Computed values

Formula, Case, Theory, Remark, Thermodynamic energy threshold E_thr at 0 K [eV]
H⁺ fragment ion production via e⁻ + AsH2(CF3) → AsH(CF3) + H⁺ + 2e⁻ in the gas phase, -, PBE0-D3(BJ)//ωB97X-D3(BJ), not checked against measurements, 16.68
gas-phase ion-pair formation e⁻ + MoCp(NH2) → Mo(NH2)⁺ + Cp⁻ + e⁻, -, PBE0-D3(BJ)//ωB97X-D3(BJ), not checked against measurements, 8.78
WOCl2⁺ + Cl + 2e⁻ channel in electron ionization of gaseous WOCl3, -, ωB97M-V//ωB97X-D3(BJ), not checked against measurements, 12.53
gas-phase dissociative ionization e⁻ + AlMe3(PMe3) → AlMe3 + PMe3⁺ + 2 e⁻, -, ωB97M-V//ωB97X-D3(BJ), not checked against measurements, 8.66
gas-phase ion-pair formation e⁻ + ReO2(NMe2) → ReO(NMe2)⁺ + O⁻ + e⁻, -, ωB97M-V//ωB97X-D3(BJ), not checked against measurements, 13.12
F⁺ fragment ion production via e⁻ + CF3OCF3 → CF3OCF2 + F⁺ + 2e⁻ in the gas phase, parent molecule: bis(trifluoromethyl) ether, r²SCAN-D4//ωB97X-D3(BJ), -, 22.77
gas-phase dissociative ionization e⁻ + MoCpMe → MoCp + CH3⁺ + 2 e⁻, -, B2GP-PLYP-D3(BJ)//ωB97X-D3(BJ), not checked against measurements, 12.94
Cl⁺ fragment ion production via e⁻ + CCl3Br → CCl2Br + Cl⁺ + 2e⁻ in the gas phase, -, PBE0-D3(BJ)//ωB97X-D3(BJ), -, 15.75
gas-phase dissociative ionization e⁻ + SnMeCl2 → SnCl2⁺ + CH3 + 2 e⁻, -, CCSD(T)//ωB97X-D3(BJ), not checked against measurements, 10.92
gas-phase ion-pair formation e⁻ + GeF4(NHMe2) → GeF4⁻ + HNMe2⁺ + e⁻, -, r²SCAN-D4//ωB97X-D3(BJ), not checked against measurements, 7.42
gas-phase dissociative ionization e⁻ + tmeda → (CH3)2NCH2CH2 + NMe2⁺ + 2 e⁻, parent molecule: tetramethylethylenediamine, B2GP-PLYP-D3(BJ)//ωB97X-D3(BJ), "this method's mean absolute error is over its lab check's limit; a ground state's spin is unsure; the ion is taken intact, though it has a lower isomer", 12.00
the gas-phase dissociative electron attachment e⁻ + ZrCpCl → ZrCp⁻ + Cl, -, B2GP-PLYP-D3(BJ)//ωB97X-D3(BJ), not checked against measurements, 5.07
gas-phase dissociative electron attachment e⁻ + SiF3(Me-amd) → SiF3 + Me-amd⁻, "Me-amd: N,N'-dimethylacetamidinato", ωB97M-V//ωB97X-D3(BJ), not checked against measurements, 3.11
gas-phase dissociative electron attachment e⁻ + BH2Et → BHEt + H⁻, -, ωB97M-V//ωB97X-D3(BJ), not checked against measurements, 3.71
gas-phase negative-ion formation process OF + e⁻ → F + O⁻, -, B2GP-PLYP-D3(BJ)//ωB97X-D3(BJ), not checked against measurements, 0.65
gas-phase dissociative ionization e⁻ + ZrCl4(thf) → ZrCl4⁺ + THF + 2 e⁻, thf: tetrahydrofuran, ωB97M-V//ωB97X-D3(BJ), not checked against measurements, 12.27